The N-N pair (NB–NB) in h-BN in No. 194 (at the measured lattice, charge -1, spin 1/2, about C1 symmetry, nucleus: B with 3 N at 1.43 to 1.45 Å, 2.43 Å from the atom with the most spin) was studied in DD-PBE0 on HSE06 geometries (remark: a lower, rearranged state exists), where its a$_{iso}$(¹¹B) equals 17.2 MHz, its axial part b of the boron-11 hyperfine tensor (where A∥ = a + 2b) equals 2.12 MHz, its C$_Q$(¹¹B) equals 3.59 MHz and its net unpaired spin inside the atomic Voronoi polyhedron equals 0.012 electrons.